Simulation summary

α-quartz silicon dioxide, Na interstitial, net spin 0 μB at charge +1 and 1 μB at charge 0 by hybrid DFT (HSE06) (remark: one charge is never the lowest (negative U); from an extrapolated curve; such values missed their lab check) => relaxation energy (charge 0, from the geometry of charge +1) 2.62 eV
H-transfer step from adsorbed CH$_{3}$CHC to the Rh(111) surface, CH$_{3}$CHC* → CH$_{2}$CHC* + H* by harmonic transition-state theory on rev-vdW-DF2 (remark: this method missed its lab check on barriers) => log10 of the forward rate constant in s⁻¹ (200 °C) 6.3, log10 of the forward rate constant in s⁻¹ (300 °C) 7.4, log10 of the forward rate constant in s⁻¹ (400 °C) 8.2, log10 of the backward rate constant in s⁻¹ (300 °C, per site at unit coverages) 7.5
organosilicate glass (SiCOH) with 25% of the bridging O atoms replaced by CH$_{2}$ (Si$_{32}$C$_{16}$O$_{48}$H$_{32}$ supercell), one CH4 molecule, at one cell's lowest site, centred 2.9 Å from the nearest atom of the undisturbed glass, closest contact H to H 2.57 Å by rev-vdW-DF2 on r2SCAN+rVV10 geometries (remark: not checked against measurements; the glass is a bond-switching model) => solution energy (from the free gas, negative if bound) -0.33 eV
gas-phase dissociative ionization e⁻ + BMe2(NEt2) → BMe2 + NEt2⁺ (rearranged) + 2 e⁻ by B2GP-PLYP-D3(BJ)//ωB97X-D3(BJ) (remark: not checked against measurements) => thermochemical threshold energy at 0 K 10.29 eV
Al(CH$_{3}$)Cl* → AlCl* + CH$_{3}$* on Ru(0001) by harmonic transition-state theory on optB88-vdW//rev-vdW-DF2 (remark: the same calculation in rev-vdW-DF2 missed its lab check on barriers; no saddle was found on the path) => log10 of the forward rate constant in s⁻¹ (200 °C) 9.9, log10 of the forward rate constant in s⁻¹ (300 °C) 10.5, log10 of the forward rate constant in s⁻¹ (400 °C) 10.9, log10 of the backward rate constant in s⁻¹ (300 °C, per site at unit coverages) 9.1
Sn_Ir in IrAl(110) (Al/Ir-terminated, site depth 0.3 Å) by r2SCAN+rVV10 on rescaled rev-vdW-DF2 geometries (remark: the same calculation in rev-vdW-DF2 missed its lab check on pure metals) => substitution energy (Sn taken from solid α-Sn, Ir returned to solid Ir) 0.83 eV, segregation energy (from the like site 4.4 Å deep, negative if this site is favored) -3.49 eV
polar orthorhombic (Pca21) ZrO2 with La on 12.5% of the cation sites and F on 6.25% of the anion sites, stress-free, one quasi-random Zr28La4O60F4 cell by r2SCAN+rVV10 (remark: not checked against measurements) => mean optical permittivity 4.83
amorphous InGaZnO4, O atom (bonded to 1 In, 2 Ga and 1 Zn at 1.91 to 2.33 Å), defect-free, quenched sample 1 by DFT (r2SCAN) (remark: such values missed their lab check; a learned potential made the glass) => quadrupole coupling C_Q of ¹⁷O -3.00 MHz, field-gradient asymmetry η 0.53
diamond cubic silicon (Fd-3m, #227), Ge-vacancy complex, net spin 0 μB at charge +2 and 1 μB at charge +1 by HISS (remark: such values missed their lab check) => emission width at 0 K (electron capture at charge +2) 0.10 eV
O-site N dopant in a-Ga$_{2}$O$_{3}$, at an O site originally bonded to Ga at 1.82 Å, Ga at 1.91 Å, Ga at 1.95 Å, Fermi level at the conduction band minimum, against ½N2 and ½O2 by DD-PBE0 (remark: a learned potential made the glass; not checked against measurements, and a related check on crystals missed; a single hole may be bound too weakly; one site in one model) => formation energy (charge 0) 4.97 eV
free-standing (210) slab of antipolar orthorhombic (Pbca) Hf$_{0.5}$Zr$_{0.5}$O$_{2}$ with 3 cation layers, indexed on a 10.0 × 5.2 × 5.1 Å cell, Hf and Zr in alternate planes, bare by LDA on r2SCAN+rVV10 geometries (remark: not checked against measurements) => energy of the crystal that it was cut from relative to the bulk monoclinic (P21/c) phase 27.2 meV per cation
La_Hf in the TiN(001)/m-HfO$_{2}$(010)/TiN(001) stack with 3.7 excess O per nm², 2.8 Å from the electrode's outer plane at interface 1, at a site bonded to 6 O, 9.4×10¹³ per cm² by LAK (remark: one site in one model) => number of Bader electrons that the electrode gains from the defect -0.27, Bader charge of the La atom 2.17 e
H-transfer step from adsorbed MoHO$_{2}$Cl to the Mo(110) surface, MoHO$_{2}$Cl* → MoO$_{2}$Cl* + H* by r2SCAN+rVV10//rev-vdW-DF2 (remark: the same calculation in rev-vdW-DF2 missed its lab check; the barrier may be too low, as DFT didn't follow the whole path) => activation barrier from the adsorbed reactant 0.44 eV
β-silicon nitride, pair made of a P-on-Si substitution and a B-on-Si substitution, charge +1, spin 1/2, about C1 symmetry, nucleus: B with 4 N at 1.56 to 1.71 Å, part of the defect, 1.71 Å from the atom with the most spin by DD-PBE0 on HSE06 geometries (remark: the sign means little, as η is near 1) => quadrupole coupling eQVzz/h of ¹¹B -1.05 MHz
CHF3 adsorbed on hydroxylated rutile SnO2(110), with 4.7 terminal OH and 4.7 bridging OH per nm², coverage 0.78 per nm², intact by RPBE-D3//r2SCAN+rVV10 (remark: not checked against measurements; depends on the slab's thickness) => adsorption energy (negative if bound) -0.24 eV
an O vacancy near the interface of Hf0.5Zr0.5O2/SiO2 on Si(001), 2.3 Å into the amorphous SiO2 from interface 3, the second interface of SiO2 with Hf0.5Zr0.5O2, at a site bonded to 2 Si by DFT (r2SCAN) (remark: one site in one model; shallow levels aren't counted) => stable charge across the gap of Si 0.00 e
clean Si(001) (2×1) with two atomic layers of Ge on top, reaction AsH3(g) → AsH2* + H* (dissociative adsorption) at the two atoms of one dimer (bare Ge and bare Ge), 2.36 nm² cell by transition-state theory on r2SCAN+rVV10 (remark: this method missed its lab check on barriers) => log10 of the rate constant of crossing the barrier in s⁻¹ (from the adsorbed state, 800 °C) 9.0, log10 of the rate constant of crossing the barrier in s⁻¹ (from the adsorbed state, 1000 °C) 9.6
xenon–tantalum neutral-atom pair in isolation, lowest electronic state found, relative to the separate atoms by scalar-relativistic MP2 (remark: not checked against measurements; lacks spin-orbit coupling, which matters here) => interaction energy (1.2 Å apart) 138.4 eV, interaction energy (1.3 Å apart) 94.56 eV, interaction energy (1.4 Å apart) 64.97 eV, interaction energy (1.5 Å apart) 44.51 eV, interaction energy (1.6 Å apart) 30.44 eV, interaction energy (1.8 Å apart) 14.26 eV
clean monoclinic HfO$_{2}$(-111) slab, C atom (in C4H10N; bonded to 3 H and C; one of 3 alike) of reacted SiH2(NHtBu)2 (split into C4H12NSi (on Hf and O) and C4H10N (on Hf)), coverage 0.76 per nm² by HSE06 ΔSCF on r2SCAN+rVV10 geometries (remark: not checked against measurements; other products may be lower) => core-level C 1s binding-energy shift (relative to C bonded to 3 H and C in gaseous SiH2(NHtBu)2) -0.20 eV
carbon–tungsten neutral-atom pair in isolation, lowest electronic state found, head-on collision, by centre-of-mass energy by scalar-relativistic CCSD(T) (remark: not checked against measurements) => distance of closest approach (at 300 eV) 0.639 Å, distance of closest approach (at 1000 eV) 0.4386 Å, distance of closest approach (at 3000 eV) 0.2916 Å
amorphous 2:1:1 indium-gallium-zinc oxide, Ga atom (bonded to 4 O at 1.83 to 1.90 Å) (the higher in coupling of 2 such), defect-free, quenched sample 7 by r2SCAN with semicore states (remark: such values missed their lab check; a learned potential made the glass) => quadrupole coupling C_Q of ⁷¹Ga 20.8 MHz
4H-silicon carbide, Si self-interstitial, 4H polytype, charge +2 by DFT (r2SCAN) (remark: such values missed their lab check; the frozen core may make Si's shifts 10 to 20% too large) => initial-state Si 2p binding-energy shift from the perfect crystal (one atom 0.0 Å from the defect's centre) 1.07 eV, initial-state Si 2p binding-energy shift from the perfect crystal (mean over 3 atoms 2.3 Å from the defect's centre) 1.06 eV, initial-state Si 2p binding-energy shift from the perfect crystal (mean over 3 atoms 2.4 Å from the defect's centre) 1.59 eV
amorphous 3:1:2 indium-gallium-zinc oxide, H atom (neighbours In at 1.78 Å (which has 5 O), In at 1.96 Å (5 O); nearest O at 2.35 and 2.43 Å) at interstitial H (charge -1; as H on metal; nearest metals In at 1.8 Å, In at 2.0 Å, In at 2.8 Å, In at 3.0 Å and In at 3.4 Å) by DFT (r2SCAN) (remark: such values missed their lab check, which had only other elements; a learned potential made the glass; usually not the lowest form at this charge; includes a lasting rearrangement of the glass) => quadrupole coupling C_Q of ²H 0.072 MHz, field-gradient asymmetry η 0.17
interstitial H near the interface of monoclinic HfO2(001) on amorphous SiO2, 0.9 Å into the amorphous SiO2 from interface 1, bonded to 1 O at charge +1, bonded to 1 Si at charge -1 by TASK (remark: one site in one model; the same calculation in HSE06 missed its lab check) => transition level above valence band of monoclinic HfO2 (+1/-1) 3.95 eV